Computed values

Task: estimate the DFT (PBEsol) result for the (010) facet of arsenopyrite-type AsFeTe (slab thickness = 12.1 Å).
Answer: surface energy 1.24 J m-2

Q: What does DFT (r2SCAN) give for the (001) facet of AgAl [Pmmn, no. 59] (slab thickness = 4.7 Å)?
A: The surface energy is 1.35 J m-2.

Task: estimate the MACE-MPA-0+D3(BJ) (machine-learned potential) result for the (11-20) facet of Al3As2InP2 [R3m, no. 160] (slab thickness = 8.0 Å).
Answer: surface energy 0.85 J m-2

Q: What does PET-OMAD-S (machine-learned potential) give for the (110) facet of AlPdTiZn [F-43m, no. 216] (slab thickness = 10.9 Å)?
A: The surface energy is 1.51 J m-2.

Q: What does DFT-LDA give for the (001) facet of Ge2NaO6Sc pyroxene (slab thickness = 8.0 Å) (remark: doubtful: it includes the strain energy of another functional's geometry)?
A: The surface energy is 1.39 J m-2.

Task: estimate the rev-vdW-DF2 result for the (001) surface of ScCr2Te4 [C2/m] (18.4 Å film) (remark: doubtful: it includes the strain energy of another functional's geometry).
Answer: surface energy 1.00 J m-2

Q: What does r2SCAN+rVV10 give for the (001) facet of arsenopyrite-type AsFeSe (slab thickness = 10.8 Å) (remark: doubtful: it includes the strain energy of another functional's geometry)?
A: The surface energy is 1.09 J m-2.

Q: What does r2SCAN+rVV10 give for the (10-10) facet of Co3Fe2Ga [P-3m1, no. 164] (slab thickness = 3.4 Å) (remark: doubtful: it includes the strain energy of another functional's geometry)?
A: The surface energy is 2.85 J m-2.

Task: estimate the PBEsol+D3 result for the (010) facet of Al2NP [Cm, no. 8] (slab thickness = 10.4 Å) (remark: doubtful: it includes the strain energy of another functional's geometry).
Answer: surface energy 1.41 J m-2

Task: estimate the PET-OMat-S (machine-learned potential) result for the (101) surface of CaSc4Zn5 [P4/mmm] (13.2 Å film).
Answer: surface energy 1.17 J m-2

Q: What does mBEEF give for the (100) surface of CsLiCdTe2 [I-4m2] (11.5 Å film) (remark: doubtful: it includes the strain energy of another functional's geometry)?
A: The surface energy is 0.36 J m-2.

Q: What does DFT (r2SCAN) give for the (100) facet of C6Mo2Ti3W [C2/m, no. 12] (slab thickness = 4.6 Å)?
A: The surface energy is 3.26 J m-2.

Task: estimate the DFT (r2SCAN) result for the (11-20) facet of LaNaSe2 [R-3m, no. 166] (slab thickness = 13.0 Å).
Answer: surface energy 0.74 J m-2

Task: estimate the hybrid DFT (HSE06) result for the (100) facet of AsBaCaCdP [Cmc21, no. 36] (slab thickness = 4.4 Å).
Answer: surface energy 0.74 J m-2

Q: What does hybrid DFT (HSE06) give for the (100) facet of Ag2GaGeSr [I4mm, no. 107] (slab thickness = 6.7 Å) (remark: doubtful: it includes the strain energy of another functional's geometry)?
A: The surface energy is 0.88 J m-2.

Task: estimate the DFT (r2SCAN) result for the (11-20) surface of Ti2In [P63/mmc] (7.0 Å film).
Answer: surface energy 1.69 J m-2